First-principles data

With r2SCAN, we obtain for Pt₂InGe (platinum indium germanide) (space group #59) a Drude plasma frequency of 6.45 eV, a root-mean-square Fermi velocity of 9.37 ×10⁵ m/s, a product of resistivity and mean free path of 11.5 ×10⁻¹⁶ Ω m², a smallest intraband plasma frequency of 5.29 eV, a Drude plasma energy (maximum over directions) of 7.49 eV and a resistivity × MFP along the best axis of 8.23 ×10⁻¹⁶ Ω m².

Calculations on SrRh2GeAs (space group I4mm) with r2SCAN yield a Drude plasma frequency of 3.44 eV, a root-mean-square Fermi velocity of 4.15 ×10⁵ m/s, a product of resistivity and mean free path of 18.3 ×10⁻¹⁶ Ω m², a smallest intraband plasma frequency of 3.25 eV, a Drude plasma energy (maximum over directions) of 3.80 eV and a resistivity × MFP along the best axis of 17.5 ×10⁻¹⁶ Ω m².

Calculations on intermetallic Ba₆IrPt₂ (space group #148) with r2SCAN yield a Drude plasma frequency of 1.93 eV, a root-mean-square Fermi velocity of 3.06 ×10⁵ m/s, a product of resistivity and mean free path of 42.5 ×10⁻¹⁶ Ω m², a smallest intraband plasma frequency of 1.80 eV, a Drude plasma energy (maximum over directions) of 2.18 eV and a resistivity × MFP along the best axis of 32.5 ×10⁻¹⁶ Ω m².

Calculations on LaTaCo (space group P4/nmm) with r2SCAN yield a Drude plasma frequency of 4.74 eV, a root-mean-square Fermi velocity of 4.79 ×10⁵ m/s, a product of resistivity and mean free path of 11.0 ×10⁻¹⁶ Ω m², a smallest intraband plasma frequency of 4.53 eV, a Drude plasma energy (maximum over directions) of 4.84 eV and a resistivity × MFP along the best axis of 10.7 ×10⁻¹⁶ Ω m².